DFT results

We ran r²SCAN on an O atom (bonded to 3 In and 1 Zn; 2.55 Å from the defect) at an O vacancy holding one H (charge +1; as H on metal; the missing O was bonded to 2 In and 2 Zn; nearest metals Zn at 1.9 Å, Zn at 1.9 Å, In at 2.1 Å, In at 2.5 Å and Zn at 3.7 Å) in amorphous indium gallium zinc oxide with an atomic ratio of In:Ga:Zn = 3:1:1 (remark: such values missed their lab check; a learned potential made the glass) and found that its quadrupole coupling C_Q of ¹⁷O is 1.80 MHz and its field-gradient asymmetry η is 0.50.